Computed values

Compound	Space group	Theory	Remark	Energy of mixing ΔE_mix (reference states: MnAlB and CrAlB, both in space group Cmmm) [meV atom⁻¹]
MnCr3Al4B4	Cm	r²SCAN	doubtful: it includes the strain energy of another functional's geometry	1.751